* amorphous In2O3, In atom (with a share of the trapped electrons; neighbours O at 2.12, 2.14, 2.22 and 2.25 Å; nearest metal In at 3.16 Å; 2.46 Å from the defect) at interstitial H (charge -1; as a hydroxyl; nearest metals In at 2.5 Å, In at 2.7 Å, In at 2.8 Å, In at 2.9 Å and In at 2.9 Å): r2SCAN meta-GGA (remark: such values missed their lab check, which had only other elements; a learned potential made the glass; it may ionize in a larger cell; metals trap two of the electrons, and in HSE06 such forms are almost never as stable as charge +1; includes a lasting rearrangement of the glass) ¹¹⁵In NMR quadrupolar coupling parameter C_Q -134 MHz, asymmetry parameter of the nuclear quadrupole interaction 0.71
* amorphous In-Ga-Zn oxide (In:Ga:Zn = 10:1:1), In atom (bonded to 5 O; 3.40 Å from the defect) at an O vacancy with one H 2.3 Å away (charge -1; as H on metal; the missing O was bonded to 3 In; the metals nearest to the vacant site are In at 1.5 Å, In at 1.9 Å, In at 2.3 Å, In at 3.1 Å and In at 3.5 Å): HSE06 on r²SCAN geometries (remark: such values missed their lab check, which had only other elements; a learned potential made the glass; it may ionize in a larger cell; metals trap two of the electrons, and in HSE06 such forms are almost never as stable as charge +1) ¹¹⁵In NMR quadrupolar coupling parameter C_Q 143 MHz
* amorphous ternary oxide containing indium and gallium in a mole ratio of 2 to 1, In atom (bonded to 6 O; 3.08 Å from the defect) at an O vacancy with one H 4.4 Å away (charge +1; as H on metal; the missing O was bonded to 1 In and 2 Ga; the metals nearest to the vacant site are Ga at 2.1 Å, Ga at 2.5 Å, In at 2.7 Å, In at 3.1 Å and Ga at 3.2 Å): r2SCAN meta-GGA (remark: such values missed their lab check, which had only other elements; a learned potential made the glass) ¹¹⁵In NMR quadrupolar coupling parameter C_Q 271 MHz, asymmetry parameter of the nuclear quadrupole interaction 0.37
* amorphous InGaZnO_x (In/Ga/Zn molar ratio 1/4/1), In atom (neighbours O at 2.09, 2.15, 2.16 and 2.25 Å; H at 1.83 Å; nearest metal Ga at 3.21 Å; 1.83 Å from the defect) at interstitial H (charge -1; as H on metal; nearest metals In at 1.8 Å, In at 3.0 Å, Ga at 3.1 Å, Ga at 3.2 Å and Ga at 3.2 Å): HSE06 on r²SCAN geometries (remark: such values missed their lab check, which had only other elements; a learned potential made the glass; usually not the lowest form at this charge; includes a lasting rearrangement of the glass) ¹¹⁵In NMR quadrupolar coupling parameter C_Q 147 MHz, asymmetry parameter of the nuclear quadrupole interaction 0.62
* amorphous ternary oxide containing indium and zinc in a mole ratio of 5 to 1, In atom (bonded to 6 O and 1 H; to 6 O without the defect; 2.28 Å from the defect) at an O vacancy holding two H (charge 0; as two H on metals; the missing O was bonded to 2 In and 1 Zn; nearest metals Zn at 1.9 Å, In at 2.2 Å, In at 2.4 Å, Zn at 3.2 Å and In at 3.4 Å): HSE06 on r²SCAN geometries (remark: such values missed their lab check, which had only other elements; a learned potential made the glass; the structure isn't a minimum in HSE06) ¹¹⁵In NMR quadrupolar coupling parameter C_Q -299 MHz
* amorphous InGaZnO_x (In/Ga/Zn molar ratio 2/1/3), In atom (bonded to 6 O; 2.60 Å from the defect) at interstitial H (charge -1; as a hydroxyl; nearest metals Zn at 2.4 Å, Ga at 2.4 Å, In at 2.6 Å, In at 2.8 Å and Zn at 3.0 Å): LAK on r²SCAN geometries (remark: such values missed their lab check, which had only other elements; a learned potential made the glass; metals trap two of the electrons, and in HSE06 such forms are almost never as stable as charge +1) ¹¹⁵In NMR quadrupolar coupling parameter C_Q -165 MHz
* amorphous ternary oxide containing indium and gallium in a mole ratio of 1 to 2, In atom (bonded to 6 O; 3.81 Å from the defect) at interstitial H (charge -1; as H on metal; nearest metals Ga at 1.8 Å, In at 2.0 Å, In at 2.7 Å, Ga at 3.2 Å and In at 3.4 Å): r2SCAN meta-GGA (remark: such values missed their lab check, which had only other elements; a learned potential made the glass; usually not the lowest form at this charge) ¹¹⁵In NMR quadrupolar coupling parameter C_Q -94 MHz, asymmetry parameter of the nuclear quadrupole interaction 0.71
* amorphous ternary oxide containing indium and zinc in a mole ratio of 2 to 1, In atom (bonded to 5 O; 3.30 Å from the defect) at an O vacancy holding two H (charge +2; as one H on metal and a hydroxyl; the missing O was bonded to 1 In and 2 Zn; nearest metals Zn at 1.7 Å, In at 2.1 Å, Zn at 2.5 Å, In at 3.4 Å and In at 3.5 Å): HSE06 on r²SCAN geometries (remark: such values missed their lab check, which had only other elements; a learned potential made the glass) ¹¹⁵In NMR quadrupolar coupling parameter C_Q 191 MHz
* amorphous ternary oxide containing indium and zinc in a mole ratio of 1 to 5, In atom (bonded to 4 O; 3.19 Å from the defect) at interstitial H (charge -1; as H on metal; nearest metals In at 1.8 Å, Zn at 2.7 Å, In at 2.8 Å, Zn at 2.9 Å and Zn at 2.9 Å): LAK on r²SCAN geometries (remark: such values missed their lab check, which had only other elements; a learned potential made the glass; usually not the lowest form at this charge; includes a lasting rearrangement of the glass) ¹¹⁵In NMR quadrupolar coupling parameter C_Q -167 MHz
* amorphous ternary oxide containing indium and gallium in a mole ratio of 1 to 1, In atom (bonded to 4 O at 2.05 to 2.13 Å), defect-free quenched configuration #5: LAK on r²SCAN geometries (remark: such values missed their lab check, which had only other elements; a learned potential made the glass) ¹¹⁵In NMR quadrupolar coupling parameter C_Q 222 MHz
* amorphous In-Ga oxide (In:Ga = 3:1), In atom (with a share of the trapped electrons; neighbours O at 2.15, 2.15, 2.20, 2.28 and 2.33 Å; nearest metal In at 2.96 Å; 3.13 Å from the defect) at interstitial H (charge -1; as a hydroxyl; nearest metals Ga at 2.4 Å, In at 2.6 Å, In at 2.7 Å, In at 2.8 Å and In at 2.9 Å): HSE06 on r²SCAN geometries (remark: such values missed their lab check, which had only other elements; a learned potential made the glass; metals trap two of the electrons, and in HSE06 such forms are almost never as stable as charge +1; includes a lasting rearrangement of the glass) ¹¹⁵In NMR quadrupolar coupling parameter C_Q -123 MHz, asymmetry parameter of the nuclear quadrupole interaction 0.16
* amorphous ternary oxide containing indium and zinc in a mole ratio of 1 to 3, In atom (bonded to 5 O; 3.56 Å from the defect) at an O vacancy holding one H (charge -1; as H on metal; the missing O was bonded to 1 In and 3 Zn; nearest metals Zn at 1.3 Å, In at 2.0 Å, Zn at 2.1 Å, Zn at 2.3 Å and Zn at 3.1 Å): r2SCAN meta-GGA (remark: such values missed their lab check, which had only other elements; a learned potential made the glass; it may ionize in a larger cell; metals trap two of the electrons, and in HSE06 such forms are almost never as stable as charge +1) ¹¹⁵In NMR quadrupolar coupling parameter C_Q 124 MHz, asymmetry parameter of the nuclear quadrupole interaction 0.53
* amorphous In-Zn oxide (In:Zn = 1:1), In atom (bonded to 5 O; to 6 O without the defect; 3.99 Å from the defect) at an O vacancy holding two H (charge +2; as one H on metal and a hydroxyl; the missing O was bonded to 3 In; nearest metals In at 1.9 Å, In at 2.3 Å, In at 2.7 Å, Zn at 3.3 Å and Zn at 3.4 Å): r2SCAN meta-GGA (remark: such values missed their lab check, which had only other elements; a learned potential made the glass; includes a lasting rearrangement of the glass) ¹¹⁵In NMR quadrupolar coupling parameter C_Q 335 MHz, asymmetry parameter of the nuclear quadrupole interaction 0.19
* amorphous In-Zn oxide (In:Zn = 1:2), In atom (bonded to 5 O; 3.77 Å from the defect) at an O vacancy holding one H (charge -1; as H on metal; the missing O was bonded to 4 Zn; nearest metals Zn at 1.8 Å, Zn at 1.8 Å, Zn at 2.0 Å, Zn at 2.1 Å and Zn at 2.9 Å): r2SCAN meta-GGA (remark: such values missed their lab check, which had only other elements; a learned potential made the glass; it may ionize in a larger cell; metals trap two of the electrons, and in HSE06 such forms are almost never as stable as charge +1) ¹¹⁵In NMR quadrupolar coupling parameter C_Q 193 MHz, asymmetry parameter of the nuclear quadrupole interaction 0.59
* amorphous InGaZnO_x (In/Ga/Zn molar ratio 3/1/1), In atom (bonded to 6 O; 3.35 Å from the defect) at interstitial H (charge -1; as H on metal; nearest metals Zn at 1.9 Å, In at 1.9 Å, In at 2.1 Å, In at 3.1 Å and In at 3.2 Å): HSE06 on r²SCAN geometries (remark: such values missed their lab check, which had only other elements; a learned potential made the glass; usually not the lowest form at this charge; includes a lasting rearrangement of the glass; the sign means little, as η is near 1) ¹¹⁵In NMR quadrupolar coupling parameter C_Q 160 MHz
* amorphous InGaZnO_x (In/Ga/Zn molar ratio 4/1/1), In atom (bonded to 6 O at 2.13 to 2.53 Å), defect-free quenched configuration #7: LAK on r²SCAN geometries (remark: such values missed their lab check, which had only other elements; a learned potential made the glass) ¹¹⁵In NMR quadrupolar coupling parameter C_Q 168 MHz
* amorphous InGaZnO_x (In/Ga/Zn molar ratio 2/3/1), In atom (bonded to 6 O; 3.62 Å from the defect) at interstitial H (charge -1; as a hydroxyl; nearest metals Zn at 2.4 Å, In at 2.5 Å, In at 2.5 Å, Ga at 2.7 Å and Ga at 2.7 Å): r2SCAN meta-GGA (remark: such values missed their lab check, which had only other elements; a learned potential made the glass; metals trap two of the electrons, and in HSE06 such forms are almost never as stable as charge +1; the sign means little, as η is near 1) ¹¹⁵In NMR quadrupolar coupling parameter C_Q 103 MHz, asymmetry parameter of the nuclear quadrupole interaction 0.97
* amorphous In-Ga-Zn oxide (In:Ga:Zn = 5:1:3), In atom (bonded to 6 O; 3.70 Å from the defect) at interstitial H (charge -1; as H on metal; nearest metals In at 1.8 Å, In at 1.9 Å, Zn at 2.8 Å, Ga at 2.9 Å and Zn at 3.2 Å): HSE06 on r²SCAN geometries (remark: such values missed their lab check, which had only other elements; a learned potential made the glass; usually not the lowest form at this charge) ¹¹⁵In NMR quadrupolar coupling parameter C_Q -156 MHz
* amorphous ternary oxide containing indium and gallium in a mole ratio of 1 to 5, In atom (bonded to 6 O; 3.79 Å from the defect) at an O vacancy holding one H (charge -1; as H on metal; the missing O was bonded to 3 Ga; nearest metals Ga at 1.8 Å, Ga at 1.8 Å, Ga at 2.0 Å, Ga at 3.3 Å and Ga at 3.6 Å): HSE06 on r²SCAN geometries (remark: such values missed their lab check, which had only other elements; a learned potential made the glass; metals trap two of the electrons, and in HSE06 such forms are almost never as stable as charge +1) ¹¹⁵In NMR quadrupolar coupling parameter C_Q 189 MHz
* amorphous InGaZnO_x (In/Ga/Zn molar ratio 3/2/1), In atom (bonded to 6 O; 3.81 Å from the defect) at an O vacancy (charge +2; the missing O was bonded to 4 In; nearest metals In at 2.4 Å, In at 2.4 Å, In at 2.6 Å, In at 2.7 Å and Ga at 3.3 Å): r2SCAN meta-GGA (remark: such values missed their lab check, which had only other elements; a learned potential made the glass; includes a lasting rearrangement of the glass) ¹¹⁵In NMR quadrupolar coupling parameter C_Q -339 MHz, asymmetry parameter of the nuclear quadrupole interaction 0.46
* amorphous In-Ga-Zn oxide (In:Ga:Zn = 3:1:2), In atom (neighbours O at 2.13, 2.16, 2.16, 2.24, 2.27 and 2.28 Å; nearest metal Ga at 2.94 Å; 1.95 Å from the defect) at an O vacancy (charge +2; the missing O was bonded to 2 In, 1 Ga and 1 Zn; nearest metals In at 1.9 Å, Ga at 2.0 Å, In at 2.6 Å, In at 2.9 Å and Zn at 3.2 Å): r2SCAN meta-GGA (remark: such values missed their lab check, which had only other elements; a learned potential made the glass; includes a lasting rearrangement of the glass) ¹¹⁵In NMR quadrupolar coupling parameter C_Q 238 MHz, asymmetry parameter of the nuclear quadrupole interaction 0.57
* amorphous InGaZnO_x (In/Ga/Zn molar ratio 2/1/1), In atom (bonded to 5 O; 3.98 Å from the defect) at an O vacancy (charge 0; the missing O was bonded to 1 In, 2 Ga and 1 Zn; nearest metals Ga at 1.6 Å, Ga at 1.6 Å, In at 2.2 Å, Zn at 2.4 Å and In at 3.7 Å): HSE06 on r²SCAN geometries (remark: such values missed their lab check, which had only other elements; a learned potential made the glass) ¹¹⁵In NMR quadrupolar coupling parameter C_Q -227 MHz
* InGaZnO4 quenched into the amorphous state at 270 K ps⁻¹, In atom (bonded to 6 O; 3.93 Å from the defect) at an O vacancy with one H 4.0 Å away (charge +1; as H on metal; the missing O was bonded to 1 In and 2 Zn; the metals nearest to the vacant site are Zn at 1.8 Å, In at 2.2 Å, Zn at 2.3 Å, In at 2.8 Å and Ga at 3.1 Å): HSE06 on r²SCAN geometries (remark: such values missed their lab check, which had only other elements; a learned potential made the glass; includes a lasting rearrangement of the glass) ¹¹⁵In NMR quadrupolar coupling parameter C_Q -226 MHz